1. ZnInGaO4 (R3m), O-site Br (Br_O), ordered model, (1 Ga + 3 Zn)-coordinated O site, charge +1, no free-carrier scattering, 1e20 defects/cm³: PBEsol (partly with r²SCAN force constants) + T-matrix and Boltzmann transport (remark: the same calculation in r2SCAN missed its lab check on dopants that give free carriers; the defect's scattering is probably a little low; the real, disordered material conducts heat much less well) in-plane (⊥ c) lattice thermal conductivity at 300 K 19.3 W/m-K, lattice thermal conductivity along the c axis at 300 K 14.0 W/m-K
2. monoclinic Ga2O3, Ga-site Mo (Mo_Ga), tetrahedral Ga site, charge +1, 2 unpaired electrons, no free-carrier scattering, averaged over directions: HSE06 (partly with r²SCAN force constants) + T-matrix and Boltzmann transport (remark: the same calculation in r2SCAN missed its lab check on dopants that give free carriers; the defect's scattering is probably a little low; leaves out scattering by the defect's spin or reorientation) lattice thermal conductivity κ_L (300 K, 1e17 defects/cm³) 16.2 W/m-K, k_L (300 K, defect conc. 1e18 cm⁻³) 16.1 W/m-K, lattice thermal conductivity (LTC) with 1 × 10^19 defects/cm^3 at T = 300 K 15.1 W/m-K, lattice thermal conductivity κ_L (300 K, 1e20 defects/cm³) 11.8 W/m-K, phonon heat conductivity for 1 × 10²¹ defects per cubic centimeter at 300 K 6.15 W/m-K
3. wurtzite ZnO, N interstitial (N_i), charge +1, 2 unpaired electrons, no free-carrier scattering, 1e20 defects/cm³, averaged over directions: r²SCAN + T-matrix and Boltzmann transport (remark: this method missed its lab check on dopants that give free carriers; the defect's scattering is probably a little low; leaves out scattering by the defect's spin or reorientation; rough, as an atom is too loosely held to be harmonic) κ_L (300 K, massless defect, IFC perturbation only) 36.5 W/m-K
4. rutile GeO2 (P42/mnm), Ge-site W (W_Ge), charge +1, 1 unpaired electron, no free-carrier scattering, 1e20 defects/cm³, averaged over directions: r²SCAN + T-matrix and Boltzmann transport (remark: this method missed its lab check on dopants that give free carriers; leaves out scattering by the defect's spin or reorientation) κ_L (300 K, defect mass perturbation only) 41.2 W/m-K
5. 3C-SiC (F-43m), S on C's site, charge +1, 1 unpaired electron, no free-carrier scattering: r²SCAN + T-matrix and Boltzmann transport (remark: this method missed its lab check on dopants that give free carriers; the defect's scattering is probably a little low; leaves out scattering by the defect's spin or reorientation; may not be converged in the phonon mesh; sensitive to a small gap between the defect's levels) lattice thermal conductivity κ_L (300 K, 1e17 defects/cm³) 504 W/m-K, k_L (300 K, defect conc. 1e18 cm⁻³) 497 W/m-K, lattice thermal conductivity (LTC) with 1 × 10^19 defects/cm^3 at T = 300 K 445 W/m-K, lattice thermal conductivity κ_L (300 K, 1e20 defects/cm³) 303 W/m-K, phonon heat conductivity for 1 × 10²¹ defects per cubic centimeter at 300 K 159 W/m-K
6. wurtzite GaN, Ga-site Ce (Ce_Ga), charge +1, no free-carrier scattering, averaged over directions: PBEsol (partly with r²SCAN force constants) + T-matrix and Boltzmann transport (remark: the same calculation in r2SCAN missed its lab check on dopants that give free carriers; the defect's scattering is probably a little low) lattice thermal conductivity κ_L (300 K, 1e17 defects/cm³) 223 W/m-K, k_L (300 K, defect conc. 1e18 cm⁻³) 211 W/m-K, lattice thermal conductivity (LTC) with 1 × 10^19 defects/cm^3 at T = 300 K 168 W/m-K, lattice thermal conductivity κ_L (300 K, 1e20 defects/cm³) 83.2 W/m-K, phonon heat conductivity for 1 × 10²¹ defects per cubic centimeter at 300 K 23.9 W/m-K
7. wurtzite AlN (P63mc), N-site C (C_N), charge +5, C relaxed off the site, like an interstitial beside a vacancy, no free-carrier scattering, 1e20 defects/cm³, averaged over directions: r²SCAN + T-matrix and Boltzmann transport (remark: this method missed its lab check on dopants that give free carriers; the defect's scattering is probably a little low) phonon thermal conductivity at 300 K with defect-induced force-constant changes but no mass difference 97.3 W/m-K
8. alpha-Al2O3 (R-3c), Co interstitial (Co_i), charge +1, 2 unpaired electrons, no free-carrier scattering, 1e20 defects/cm³: r²SCAN + T-matrix and Boltzmann transport (remark: this method missed its lab check on dopants that give free carriers; the defect's scattering is probably a little low; leaves out scattering by the defect's spin or reorientation) in-plane (⊥ c) lattice thermal conductivity at 300 K 29.6 W/m-K, lattice thermal conductivity along the c axis at 300 K 31.1 W/m-K
9. zinc-blende GaP (F-43m), Al interstitial (Al_i), charge +1, no free-carrier scattering, 1e20 defects/cm³: HSE06 (partly with r²SCAN force constants) + T-matrix and Boltzmann transport (remark: the same calculation in r2SCAN missed its lab check on dopants that give free carriers; the defect's scattering is probably a little low; may not be converged in the phonon mesh) κ_L (300 K, massless defect, IFC perturbation only) 35.1 W/m-K
10. β-Si3N4 (P63/m), Si-site Bi (Bi_Si), charge -1, Bi relaxed off the site, like an interstitial beside a vacancy, no free-carrier scattering, 1e20 defects/cm³, averaged over directions: HSE06 (partly with r²SCAN force constants) + T-matrix and Boltzmann transport (remark: the same calculation in r2SCAN missed its lab check on dopants that give free carriers; the defect's scattering is probably a little low; this method makes the pure crystal's conductivity far too high) lattice thermal conductivity (T = 300 K, boundary mean free path Λ_b = 20 nm) 15.7 W/m-K, lattice thermal conductivity (T = 300 K, boundary mean free path Λ_b = 100 nm) 26.3 W/m-K, lattice thermal conductivity (T = 300 K, boundary mean free path Λ_b = 1000 nm) 35.8 W/m-K
11. BN (F-43m), interstitial C, charge -1, 1 unpaired electron, no free-carrier scattering, 1e20 defects/cm³: PBEsol (partly with r²SCAN force constants) + T-matrix and Boltzmann transport (remark: the same calculation in r2SCAN missed its lab check on dopants that give free carriers; the defect's scattering is probably a little low; leaves out scattering by the defect's spin or reorientation; from a small supercell, whose images affect the defect strongly) lattice thermal conductivity (T = 300 K, boundary mean free path Λ_b = 20 nm) 56.3 W/m-K, lattice thermal conductivity (T = 300 K, boundary mean free path Λ_b = 100 nm) 133 W/m-K, lattice thermal conductivity (T = 300 K, boundary mean free path Λ_b = 1000 nm) 230 W/m-K
12. zinc-blende ZnTe, Zn-site As (As_Zn), charge +1, no free-carrier scattering, 1e20 defects/cm³: r²SCAN + T-matrix and Boltzmann transport (remark: this method missed its lab check on dopants that give free carriers; the defect's scattering is probably a little low) phonon thermal conductivity at 300 K with defect-induced force-constant changes but no mass difference 8.86 W/m-K